Simulation summary

Crystal, Space group, System, Theory, Remark, Result
V3W2C2N3, R3m, -, LDA (VWN), -, "near-Fermi-level density of states (DOS, window half-width ≈ 0.2 eV) 0.620 states/eV per atom"
Nb2Mn, I4/mmm, -, DFT-PBEsol, -, "near-Fermi-level density of states (DOS, window half-width ≈ 0.2 eV) 0.542 states/eV per atom; mean magnitude of the group velocity on the Fermi surface 5.671 10⁵ m/s"
Mg2NiGaO6, R3, -0.5% biaxial strain in the (0001) plane, DFT-PBEsol, -, "near-Fermi-level density of states (DOS, window half-width ≈ 0.2 eV) 0.594 states/eV per atom; spin polarisation near the Fermi level -68.10 %; maximum site-projected spin moment 0.235 μB; total energy per atom referenced to zero strain 0.589 meV/atom; mean in-plane normal stress in the tension-positive convention -1.570 GPa"
Ba2SrAlO, P4/mmm, -, hybrid DFT (HSE06), -, "near-Fermi-level density of states (DOS, window half-width ≈ 0.2 eV) 0.528 states/eV per atom; arithmetic mean of the Voigt and Reuss shear moduli 21.81 GPa; Young's modulus E in the Hill approximation 54.12 GPa; C11 57.03 GPa; C12 11.42 GPa; C13 30.00 GPa"
La3Pb4, Immm, -, SOGGA, -, "near-Fermi-level density of states (DOS, window half-width ≈ 0.2 eV) 0.681 states/eV per atom"
Cr6GaGe, Pm-3, -, DFT (LDA), -, "near-Fermi-level density of states (DOS, window half-width ≈ 0.2 eV) 0.768 states/eV per atom"
TiPt2Se3Te3, P31m, +2.4% biaxial strain in the (0001) plane, HSE06+D3(BJ), -, "near-Fermi-level density of states (DOS, window half-width ≈ 0.2 eV) 0.087 states/eV per atom"
Pt2Al3, P6_3/mmc, at 3 GPa, WC, -, "near-Fermi-level density of states (DOS, window half-width ≈ 0.2 eV) 0.406 states/eV per atom"
Fe2AuNi4, Imm2, -, HISS, -, "near-Fermi-level density of states (DOS, window half-width ≈ 0.2 eV) 0.242 states/eV per atom; spin polarisation near the Fermi level -26.92 %; maximum site-projected spin moment 3.431 μB"
V2Cu5Ni, P-4m2, -, DFT (r2SCAN), -, "near-Fermi-level density of states (DOS, window half-width ≈ 0.2 eV) 0.754 states/eV per atom"
U3Si2C2, I4/mmm, -, DFT (r2SCAN), -, "near-Fermi-level density of states (DOS, window half-width ≈ 0.2 eV) 1.051 states/eV per atom; spin polarisation near the Fermi level 63.83 %; maximum site-projected spin moment 1.899 μB"
In3AlAs4, R-3m, -, DFT-PBEsol, doubtful, "near-Fermi-level density of states (DOS, window half-width ≈ 0.2 eV) 0.505 states/eV per atom"
BaCo2Si, P63/mmc, "-3.6% biaxial strain in the (0001) plane, other dimensions held", DFT (LDA), -, "near-Fermi-level density of states (DOS, window half-width ≈ 0.2 eV) 1.084 states/eV per atom; maximum site-projected spin moment 0.000 μB"
Hf3Fe, Pm-3n, -, DFT-PBEsol, not the ground state, "near-Fermi-level density of states (DOS, window half-width ≈ 0.2 eV) 1.436 states/eV per atom; spin polarisation near the Fermi level -14.45 %; C11 140.7 GPa; C12 81.68 GPa; C44 -55.14 GPa; maximum site-projected spin moment 1.436 μB"
TaPt2Cu, P4/mmm, -, M06-SX, -, "near-Fermi-level density of states (DOS, window half-width ≈ 0.2 eV) 0.299 states/eV per atom; mean magnitude of the group velocity on the Fermi surface 9.916 10⁵ m/s"
RhPt5Ni4, P4/mmm, -, DFT-PBEsol, doubtful, "near-Fermi-level density of states (DOS, window half-width ≈ 0.2 eV) 1.669 states/eV per atom"
Ca2Zr2N5, P4/mmm, on the lattice of Ba2Zr2N5, DFT (r2SCAN), -, "near-Fermi-level density of states (DOS, window half-width ≈ 0.2 eV) 0.532 states/eV per atom"
Ti3TaAl2C2, P3m1, "+1.5% biaxial strain in the (10-10) plane, other dimensions held", DFT-PBEsol, -, "near-Fermi-level density of states (DOS, window half-width ≈ 0.2 eV) 0.376 states/eV per atom; total energy per atom referenced to zero strain 7.214 meV/atom; mean in-plane normal stress in the tension-positive convention 5.520 GPa"
Co3BSn, Pm-3m, +2.25% shear strain between [001] and [110], DFT (LDA), -, "near-Fermi-level density of states (DOS, window half-width ≈ 0.2 eV) 0.637 states/eV per atom; total energy per atom referenced to zero strain 1.262 meV/atom; shear component of the stress tensor 1.629 GPa"
Sc2AsSb, R-3m, -, hybrid DFT (HSE06), -, "near-Fermi-level density of states (DOS, window half-width ≈ 0.2 eV) 0.117 states/eV per atom"
MoTiCSi, R3m, at 3 GPa, vdW-DF-cx, -, "near-Fermi-level density of states (DOS, window half-width ≈ 0.2 eV) 0.775 states/eV per atom; mean magnitude of the group velocity on the Fermi surface 3.415 10⁵ m/s"
TaWMoS6, Cm, +2% biaxial strain in the (001) plane, DFT (LDA), -, "near-Fermi-level density of states (DOS, window half-width ≈ 0.2 eV) 0.305 states/eV per atom"
MgAuSb, F-43m, -1% biaxial strain in the (001) plane, r²SCAN+D3(BJ), -, "near-Fermi-level density of states (DOS, window half-width ≈ 0.2 eV) 0.132 states/eV per atom"
Nb5Mo, P-3m1, -, DFT-PBEsol, -, "near-Fermi-level density of states (DOS, window half-width ≈ 0.2 eV) 1.242 states/eV per atom"
CrMnSe4, C2/m, -, PBEsol+SOC, -, "near-Fermi-level density of states (DOS, window half-width ≈ 0.2 eV) 0.388 states/eV per atom; maximum site-projected spin moment 3.032 μB; max. abs. orbital moment on a single atom 0.037 μB"
ScNi4Zn, F-43m, -, DFT (LDA), -, "near-Fermi-level density of states (DOS, window half-width ≈ 0.2 eV) 0.617 states/eV per atom"
Sr2LiAgIn4Sn2, Amm2, -, HSE03, -, "near-Fermi-level density of states (DOS, window half-width ≈ 0.2 eV) 0.166 states/eV per atom"
Ir3Si2, P-3m1, "+2% biaxial strain in the (0001) plane, other dimensions held", DFT (r2SCAN), -, "near-Fermi-level density of states (DOS, window half-width ≈ 0.2 eV) 0.204 states/eV per atom; total energy per atom referenced to zero strain 21.36 meV/atom; mean in-plane normal stress in the tension-positive convention 11.55 GPa"
Ba2IrO4, I4/mmm, +2% biaxial strain in the (001) plane, rSCAN, -, "near-Fermi-level density of states (DOS, window half-width ≈ 0.2 eV) 0.576 states/eV per atom"
ZnPt4Ni2Pd2, Imm2, on the lattice of MgPt4Ni2Pd2, hybrid DFT (HSE06), -, "near-Fermi-level density of states (DOS, window half-width ≈ 0.2 eV) 0.396 states/eV per atom; spin polarisation near the Fermi level -14.89 %; maximum site-projected spin moment 1.473 μB"
MgHfPd2, Fm-3m, -, SCAN, -, "near-Fermi-level density of states (DOS, window half-width ≈ 0.2 eV) 0.508 states/eV per atom; mean magnitude of the group velocity on the Fermi surface 6.702 10⁵ m/s"
Cs2NaNbOF5, I4mm, -0.5% uniaxial strain along [110], DFT (r2SCAN), -, "near-Fermi-level density of states (DOS, window half-width ≈ 0.2 eV) 0.547 states/eV per atom; total energy per atom referenced to zero strain 0.091 meV/atom; σ_uniaxial (tensile > 0) -0.237 GPa"